DFT results

crystal & system & method & remark & total-energy difference (this phase minus rutile) [meV per formula unit] \\
\hline
anatase TiO2 with 4 Sb for Ti and 1 Ti vacancy in 16 formula units & lowest arrangement found, stress-free & HSE06 on r2SCAN+rVV10 geometries & the same calculation in r2SCAN+rVV10 missed its lab check; the rutile cell can't hold a distortion that may lower it; these methods wrongly put other TiO2 phases below rutile & 30.2 \\
α-PbO2-type TiO2 with 2 Ga for Ti and 1 W for Ti in 16 formula units & lowest arrangement found, stress-free & DFT (PBEsol) & the same calculation in r2SCAN+rVV10 missed its lab check; these methods wrongly put other TiO2 phases below rutile; the α-PbO2-type cell's phonons weren't tested & -11.9 \\
anatase-type TiO2 containing 1 interstitial H and 1 Ti-site Lu for every 16 formula units & most favorable arrangement found, no external stress & DFT (PBEsol) & the same calculation in r2SCAN+rVV10 missed its lab check; the rutile cell can't hold a distortion that may lower it; these methods wrongly put other TiO2 phases below rutile & -49.6 \\